compound & space group & system & observed & method & remark & result \\
\hline
CSe2 & Pa-3 & - & - & rev-vdW-DF2 & - & θ$_D$^el 240.5 K \\
calcium hexafluorosilicate & R$\bar{3}$ & ε_[0001] = +1%, uniaxial & - & r²SCAN & doubtful: it relaxed to a cell whose proportions differ from the given one's by over 8% & median optical transition energy 18.30 eV; elastic strain energy 0.222 meV per atom; longitudinal stress in uniaxial tension (+) or compression (−) 0.430 GPa \\
CdSnP2 & P-4m2 & - & CdSnP2 (I-42d): band gap 1.14 eV & r2SCAN0 & - & calculated E$_g$^dir 1.516 eV; median optical transition energy 5.389 eV \\
MoIrCo$_5$Al & Amm2 & -1.5% equibiaxial strain in (100) & - & LDA & doubtful: the average over energy may be far from the value at the Fermi level itself, and can even change the other way & mean density of states in a window of roughly ±0.2 eV centred on E$_F$ 1.214 states/eV per atom \\